DFT results

[PET-OMat-S (machine-learned potential)] ordered SrMgPdSn1.5Ge0.5 (C2, no. 5): E_form = -0.6 eV atom⁻¹
[TM] Sc6Se3Te2O (C2/m, no. 12) (remark: doubtful: it includes the strain energy of another functional's geometry): E_form = -1.6 eV atom⁻¹
[PBEsol] PbLaKSeTe2 (Cmcm): E_form = -1.0 eV atom⁻¹
[r2SCAN] AuCu2SbS4 (I-42m): E_form = -0.2 eV atom⁻¹
[r2SCAN] TiTa2NbC4 (P4/mmm): E_form = -0.8 eV atom⁻¹
[r2SCAN] ordered W2.5Mo0.5Al (P-4m2, no. 115): E_form = -0.1 eV atom⁻¹
[r2SCAN+rVV10] V2Ru (P-3m1, no. 164): E_form = -0.4 eV atom⁻¹
[HSE06] Ge2Si3C3 (Pm): E_form = 0.3 eV atom⁻¹